| Compound | Space group | Case | Theory | Remark | Result |
|---|---|---|---|---|---|
| fault into which the 1/2[1 -1 1] APB on (1 1 0) relaxes in CsCl-type IrAl (final fault vector about [0.67 -0.67 0.5]) | - | - | RPBE | not checked against measurements; it slid to another displacement vector as it relaxed | antiphase boundary energy 0.440 J/m² |
| bare Mo(110) | - | reaction MoF6 → MoF5* + F* (dissociative adsorption), 1.12 nm² cell | r²SCAN+rVV10 | a structure isn't fully relaxed; other bonds change too; the saddle covers only a later part of the step | zero-point correction to the transition-state energy (relative to the separated reactants) -0.02 eV |
| pristine Cu(111) | - | reaction HfCp(NMe2)3 → C11H22HfN3* + H* (by C-H scission; HfCp(NMe2)3 = (cyclopentadienyl)tris(dimethylamido)hafnium) at a full inhibitor layer of pyrrole (bound by pyrrole → C4H4N* + ½ H2; 4.0 per nm²), less one molecule per cell,, at a gas pressure of 10 Pa, in a 1.48 nm² simulation cell | transition-state theory on rev-vdW-DF2//r²SCAN+rVV10 | not checked against measurements; with estimated vibrations | Arrhenius activation energy of the reaction from the adsorbed state (250 °C) 0.52 eV; log10 of the rate constant of the reaction from the adsorbed state in s⁻¹ (250 °C) 7.7; log10 of the reaction probability per collision (250 °C) -3.3 |
| interstitial N at the coincidence interface of Si-terminated CoSi2(111) with N-terminated WC-type TaN(0001) | - | one solute atom per 0.86 nm², matched at 7:12 surface cells, rotated by 10.9°, TaN strained by -2.2% and -2.2% | GGA-PBEsol | not checked against measurements; an idealized interface, with no sites tried inside the TaN; a lower structure may exist; the clean interface may be only metastable | segregation energy from an interstitial site in bulk CoSi2 (negative if bound) (most stable site) -2.06 eV |
| HF + In(OH)2(PH2)(H2O) reaction yielding PH3 + InF(OH)2(H2O) in water | - | undissociated solutes at 1 mol L⁻¹ in pure water, no explicit solvent molecules | PBE0-D3(BJ)/SMD//B3LYP-D4 | checked against only a few measurements; the continuum hydrates HF too weakly | Gibbs energy of reaction at 25 °C -7.4 kJ/mol |
| AlH(CH3)2I* + TiI3* -> Ti(CH3)I3* + AlH(CH3)I* on Al-terminated Al3Ti (110) | - | - | harmonic transition-state theory on RPBE//rev-vdW-DF2 | a bond is so stretched that an adsorbate may be little more than its pieces | log10 of the forward rate constant in s⁻¹ (200 °C, per site at unit coverages) 2.3; log10 of the forward rate constant in s⁻¹ (300 °C, per site at unit coverages) 3.9; log10 of the forward rate constant in s⁻¹ (400 °C, per site at unit coverages) 5.0 |
| amorphous SiBCN with 8% H (modelled as Si28B24N54C8H10) | - | reaction Si-C + H2 → Si-H + H-C of one molecule with one Si-C bond, at one 1.9 Å bond picked as typical, with the attacked Si bonded to 3 N and 1 C, and the leaving C to 2 B and 2 Si at angles of 99°, 107° and 119° to the bond | r²SCAN on r²SCAN+rVV10 geometries | the same calculation in r2SCAN+rVV10 missed its lab check on reaction energies; the glass is a bond-switching model; this glass's gap and easiest reactions may be those of defects | reaction energy (from the free gas and the empty glass, negative if favourable) 0.77 eV |
| orthorhombic Si2ON2 | Cmc21 | H interstitial | G0W0 from r²SCAN + r²SCAN relaxation energies | a lower state may be missing; the host's gap may be too narrow; not converged with the cell's size; not checked against measurements | transition level above valence band (+1/-1) 4.34 eV |
| clean (100)-oriented TiN surface | - | TiI4 adsorbed, at a gas pressure of 10 Pa, in a 1.16 nm² simulation cell | transition-state theory on rev-vdW-DF2//r²SCAN+rVV10 | not checked against measurements | log10 of the equilibrium fractional coverage by the intact molecule, ignoring reactions (250 °C) 0.0 |
| CCHCHCHCCH2CH2CO* + O* -> CCHCHCHCCHCH2CO* + OH* on Rh (111) | - | - | rev-vdW-DF2 | not checked against measurements | reaction energy (each species adsorbed separately) 0.20 eV |
| (2×1)-reconstructed Si(100) surface with each dimer atom capped by one F | - | O atom (in C2H4O2; bonded to C, and to Si of the surface) of reacted acetic acid (inserted into a surface Si-Si bond), coverage = 0.85/nm2 | HSE06 ΔSCF on r²SCAN+rVV10 geometries | not checked against measurements; other products may be lower | core-level O 1s binding-energy shift (relative to O bonded to C in gaseous AcOH) -0.15 eV |
| gaseous Mn(OH)2 | - | name: dihydroxomanganese | B2GP-PLYP-D3(BJ)//ωB97X-D3(BJ) | not checked against measurements; spin-contaminated | vertical ionization energy 10.08 eV; vertical electron affinity 0.45 eV; adiabatic electron affinity 0.60 eV; anion vertical detachment energy 0.71 eV |